Calculations on Al3CuNi4 (space group No. 123) with MACE-MPA-0 (machine-learned potential) yield a G_Hill of 59.67 GPa, a Hill-averaged Young's modulus of 159.8 GPa, a second-order elastic constant C11 of 187.9 GPa, a second-order elastic constant C12 of 157.7 GPa, a second-order elastic constant C13 of 145.7 GPa and a second-order elastic constant C33 of 210.0 GPa.
Calculations on WSc5YO12 (space group No. 1) with DFT-PBEsol yield a G_Hill of 79.29 GPa, a Hill-averaged Young's modulus of 206.2 GPa, a highest Γ-point phonon frequency of the simulation cell of 817.8 1/cm, an energy relative to the composition-weighted average of Sc6WO12 and Y6WO12 in their R-3 forms of 6.661 meV per atom, an isotropic Poisson ratio (VRH) of 0.300 and a longitudinal wave velocity of the polycrystalline aggregate of 7.293 km/s.
With MVS, we obtain for TlInK2I6 (space group No. 146) a mh* (harmonic average over directions) of 1.175 m_e.
Calculations on TiGeSi (space group No. 22) with TM yield a density of states within about 0.2 eV of the Fermi energy of 0.366 states/eV per atom.
Calculations on Ag5Hf (space group No. 123) with optB88-vdW yield a second-order elastic constant C33 of 116.8 GPa, a second-order elastic constant C44 of 43.96 GPa, an isotropic Poisson ratio (VRH) of 0.378, a longitudinal wave velocity of the polycrystalline aggregate of 3.447 km/s, a speed of sound (shear waves, polycrystal) of 1.527 km/s and an elastic-constant Debye temperature TD of 193.1 K.
Calculations on Ni2Rh3TiHf2B (space group No. 38) with DFT-HSE06 yield a theoretical band gap Eg of 0.00 eV.
With HSE06+D3(BJ), we obtain for HfZrS3Te (space group Cm) (+1.5% biaxial strain in the (100) plane) a theoretical lowest direct bandgap of 0.680 eV, a strain energy of 4.805 meV per atom and an average in-plane stress (tensile positive) of 2.137 GPa.
Calculations on TeS2 (space group Fdd2) with DFT-PBEsol yield a calculated density of 4.127 g/cm3, an average nearest-neighbor distance of 2.418 angstrom, an a of 9.475 angstrom, a cell parameter along the b axis of 12.84 angstrom, a length of lattice vector c of 5.071 angstrom and a S-site bond length averaged over the 2 nearest neighbours of 2.525 angstrom.
With r²SCAN+D4, we obtain for In3AlS4Se2 (space group No. 8) (remark: doubtful: it includes the strain energy of another functional's geometry) an energy relative to the composition-weighted average of In2S2Se and Al2S2Se in their I41md forms of -2.618 meV per atom.
With DFT-HSE06, we obtain for Sc3InB4 (space group Pmmm) (remark: without LO-TO splitting) a highest phonon wavenumber at q = 0 (without LO–TO splitting) of 811 1/cm.
With DFT-PBEsol, we obtain for CaGeF6 (space group No. 148) (remark: doubtful: two programs disagree under PBEsol) a V/N of 15.2 Å3/atom.
With DFT (LDA), we obtain for orthorhombic perovskite NbKO3 (under biaxial strain of +1.2% in the (001) plane) a theoretical band gap Eg of 2.01 eV.
With DFT-PBEsol, we obtain for SnBaN2 (space group No. 122) a minimum optical phonon frequency ω_min at the Γ point (imaginary modes negative) of 96.47 1/cm, a mean high-frequency relative permittivity of 7.006 and a static refractive index n(0) averaged over directions of 2.647.
With MACE-MPA-0 (machine-learned potential), we obtain for Ga2AlN2P (space group Imm2) a formation enthalpy of -0.51 eV/atom.
Calculations on Mn3FeB2 (space group No. 42) with AM05 (remark: doubtful: it includes the strain energy of another functional's geometry) yield a formation enthalpy of -0.47 eV/atom.
With r²SCAN-L, we obtain for PtSiS (space group Pca21) an electron effective mass m* of 0.27 m_e.
Calculations on PdTi6Sb (space group No. 200) with MACE-MPA-0 (machine-learned potential) yield a V/N of 16.8 Å3/atom.
With DFT-PBEsol, we obtain for TlCdPSe (space group No. 160) a V/N of 27.7 Å3/atom.
With MACE-MPA-0 (machine-learned potential), we obtain for Ti2PdAg (space group P4/mmm) a second-order elastic constant C44 of 71.41 GPa, an isotropic Poisson ratio (VRH) of 0.367, a longitudinal wave velocity of the polycrystalline aggregate of 4.844 km/s, a speed of sound (shear waves, polycrystal) of 2.219 km/s and an elastic-constant Debye temperature TD of 293.2 K.
With DFT (LDA), we obtain for YH2S2Cl (space group No. 11) a theoretical band gap Eg of 2.14 eV.
Calculations on ScZn2 (space group P6/mmm) (-3% biaxial strain in the (0001) plane) with PET-OMat-S (machine-learned potential) yield a V/N of 17.0 Å3/atom.
With WC, we obtain for GaAl2P3 (space group P3m1) (at 2 GPa) a V/N of 20.2 Å3/atom.
With DFT-r2SCAN, we obtain for VZr2HfN4 (space group No. 187) a V/N of 11.1 Å3/atom.
With PET-MAD-S 1.6 (machine-learned potential), we obtain for Pb3SnSe4 (space group R-3m) a V/N of 29.1 Å3/atom.